## gas-phase dissociative electron attachment e⁻ + SiEtCl2 → SiEtCl⁻ + Cl
B2GP-PLYP-D3(BJ)//ωB97X-D3(BJ) results
remark: not checked against measurements
0 K thermochemical threshold energy: 2.54 eV